Computed values

Within HSE, Ga2Al2PAs3 in Amm2, no. 38 is found to have a calculated largest Eg near the Fermi energy of 1.968 eV and a calculated E_LUMO − E_HOMO of 1.968 eV. Within GGA-PBEsol, a neutral Ge vacancy (6-fold site) in ZrTiGe2O8 in Cm (36-atom cell) is found to have a cell spin magnetic moment of 4 μ_B.